{"formula": "CoRu3Mn", "sg": "I4mm", "xc": "PBEsol+DMFT", "remark": "not the ground state", "calculated band gap [eV]": 0.00}